Computed values

MS-B86bl run on CsCl-type VRu, yttrium replacing vanadium, 1 in 16 (remark: doubtful) finished: average DOS within approximately ±0.4 eV of the Fermi level = 1.344 states/eV per atom
TASK run on NbMnPd14 (space group P4/mmm), indium replacing palladium (site 1 of 5), 1 in 28 finished: average DOS within approximately ±0.4 eV of the Fermi level = 0.797 states/eV per atom, spin polarisation of the electronic states near the Fermi level = -5.88 %, total magnetic moment per cell = 9.594 Bohr magnetons, highest spin magnetic moment among all atomic sites = 4.303 Bohr magnetons
r2SCAN meta-GGA run on TaWMoP3 (space group R3), hafnium replacing tungsten, 1 in 4 finished: average DOS within approximately ±0.4 eV of the Fermi level = 0.407 states/eV per atom
r2SCAN+SOC run on Ge6C (space group C2/m), antimony replacing germanium (site 5 of 6), 1 in 24 finished: average DOS within approximately ±0.4 eV of the Fermi level = 0.090 states/eV per atom
r2SCAN meta-GGA run on L12 Ni3Fe, indium replacing nickel, 4.17% In finished: average DOS within approximately ±0.4 eV of the Fermi level = 0.671 states/eV per atom, spin polarisation of the electronic states near the Fermi level = -59.30 %, total magnetic moment per cell = 39.87 Bohr magnetons, highest spin magnetic moment among all atomic sites = 3.145 Bohr magnetons
HSE06 hybrid DFT run on CsTe2O6 (space group Fd-3m), neutral O vacancy, 36-atom cell finished: average DOS within approximately ±0.4 eV of the Fermi level = 0.025 states/eV per atom
DFT (PBEsol) run on Ag2HgGeS2Te2 (space group Fmm2), Br substituting for Te, 1 in 8 finished: average DOS within approximately ±0.4 eV of the Fermi level = 0.172 states/eV per atom
r2SCAN+D3(BJ)-ATM run on NbAu2 (space group I4/mmm), zirconium replacing niobium, 1 in 9 finished: average DOS within approximately ±0.4 eV of the Fermi level = 0.629 states/eV per atom
HSE06+D3(BJ) run on TaW2S6 (space group Cm) (remark: doubtful: the average over energy may be far from the value at the Fermi level itself, and can even change the other way) finished: average DOS within approximately ±0.4 eV of the Fermi level = 0.204 states/eV per atom
DFT-LDA run on Ni2AgCuAl6 (space group P3m1) finished: average DOS within approximately ±0.4 eV of the Fermi level = 0.215 states/eV per atom
r2SCAN meta-GGA run on GaGe2Sb (space group I-42d) finished: average DOS within approximately ±0.4 eV of the Fermi level = 0.036 states/eV per atom, isotropic shear modulus μ (Hill approximation) = 39.85 GPa, E_VRH = 97.18 GPa, elastic tensor component C11 = 95.76 GPa, elastic tensor component C12 = 39.75 GPa, elastic tensor component C13 = 37.85 GPa
r2SCAN+SOC run on Si4CGe3 (space group P-4m2) finished: average DOS within approximately ±0.4 eV of the Fermi level = 0.060 states/eV per atom
DFT (PBEsol) run on YFe2Ga2C (space group P4/mmm), neutral C-on-Ga antisite, 24-atom cell (remark: doubtful: the cell isn't fully relaxed) finished: average DOS within approximately ±0.4 eV of the Fermi level = 0.681 states/eV per atom, spin polarisation of the electronic states near the Fermi level = 13.38 %, total magnetic moment per cell = 2.156 Bohr magnetons, highest spin magnetic moment among all atomic sites = 0.575 Bohr magnetons
r2SCAN meta-GGA run on Rb2CaAgF6 (space group P4/mmm), neutral rubidium vacancy, 30-atom cell finished: average DOS within approximately ±0.4 eV of the Fermi level = 0.232 states/eV per atom
DFT (PBEsol) run on Sc3GaO (space group P63/mmc), neutral Ga vacancy, 30-atom cell finished: average DOS within approximately ±0.4 eV of the Fermi level = 0.951 states/eV per atom
r2SCAN+D3(BJ) run on TiMo3S5Se3 (space group P3m1), tellurium replacing selenium (site 3 of 3), 1 in 9 finished: average DOS within approximately ±0.4 eV of the Fermi level = 0.141 states/eV per atom
DFT (PBEsol) run on BaLaFeO4 (space group I4mm), neutral barium interstitial, 35-atom cell finished: average DOS within approximately ±0.4 eV of the Fermi level = 0.283 states/eV per atom, spin polarisation of the electronic states near the Fermi level = -56.67 %, total magnetic moment per cell = 16.32 Bohr magnetons, highest spin magnetic moment among all atomic sites = 2.737 Bohr magnetons
HISS run on Sc3Rh2In3 (space group P-62m), Ru substituting for Rh, 1 in 6 finished: average DOS within approximately ±0.4 eV of the Fermi level = 0.459 states/eV per atom
r2SCAN-L run on Ni5Si2 (space group P2/m), silver replacing nickel (11-fold site), 1 in 20 finished: average DOS within approximately ±0.4 eV of the Fermi level = 0.561 states/eV per atom
r2SCAN+SOC run on U2Ru2Sn (space group P4/mbm), bismuth replacing tin, 1 in 6 finished: average DOS within approximately ±0.4 eV of the Fermi level = 1.677 states/eV per atom
DFT (PBEsol) run on ordered W0.25Mo0.75Fe2 (space group P3m1), neutral molybdenum vacancy (next to 12 Fe, 3 Mo and 1 W), 36-atom cell (remark: doubtful) finished: average DOS within approximately ±0.4 eV of the Fermi level = 1.232 states/eV per atom, spin polarisation of the electronic states near the Fermi level = 6.18 %, highest spin magnetic moment among all atomic sites = 1.114 Bohr magnetons
DFT (PBEsol) run on FeTeSe (space group P2/m), neutral selenium vacancy, 24-atom cell (remark: doubtful: the cell isn't fully relaxed) finished: average DOS within approximately ±0.4 eV of the Fermi level = 0.672 states/eV per atom, spin polarisation of the electronic states near the Fermi level = -8.82 %, total magnetic moment per cell = 1.573 Bohr magnetons, highest spin magnetic moment among all atomic sites = 0.908 Bohr magnetons
r2SCAN+SOC run on Sc2HfB6 (space group P6/mmm), neutral scandium vacancy, 27-atom cell finished: average DOS within approximately ±0.4 eV of the Fermi level = 0.218 states/eV per atom
r2SCAN meta-GGA run on L12 HfRh3 finished: average DOS within approximately ±0.4 eV of the Fermi level = 0.849 states/eV per atom
BEEF-vdW run on CrAu5 (space group Cmmm) finished: average DOS within approximately ±0.4 eV of the Fermi level = 0.363 states/eV per atom, highest spin magnetic moment among all atomic sites = 3.684 Bohr magnetons
rev-vdW-DF2 run on YRu2GeP (space group I4mm) finished: average DOS within approximately ±0.4 eV of the Fermi level = 0.381 states/eV per atom
HSE06 hybrid DFT run on Sc3Co2Si3 (space group Cmcm), Sb substituting for Si (next to 3 Co, 5 Sc and 1 Si), 1 in 18 finished: average DOS within approximately ±0.4 eV of the Fermi level = 0.370 states/eV per atom
r2SCAN meta-GGA run on TaNb2MoCo8 (space group P3m1), Rh substituting for Co (site 2 of 4), 1 in 24 finished: average DOS within approximately ±0.4 eV of the Fermi level = 1.200 states/eV per atom, spin polarisation of the electronic states near the Fermi level = -19.49 %, total magnetic moment per cell = 33.6 Bohr magnetons, highest spin magnetic moment among all atomic sites = 1.631 Bohr magnetons
OFR2 run on Ni2Pt2AlSi7 (space group Fmm2) finished: average DOS within approximately ±0.4 eV of the Fermi level = 0.201 states/eV per atom
HSE06 hybrid DFT run on Mo2RhCo (space group P4/mmm), tungsten replacing molybdenum, 1 in 16 finished: average DOS within approximately ±0.4 eV of the Fermi level = 0.429 states/eV per atom
r2SCAN+rVV10 run on B20 NiSi, aluminum replacing silicon, 1 in 16 (remark: doubtful: the average over energy may be far from the value at the Fermi level itself, and can even change the other way) finished: average DOS within approximately ±0.4 eV of the Fermi level = 0.302 states/eV per atom
HSE06 hybrid DFT run on LaRu2Ga3 (space group P6/mmm), germanium replacing gallium, 1 in 18 finished: average DOS within approximately ±0.4 eV of the Fermi level = 0.555 states/eV per atom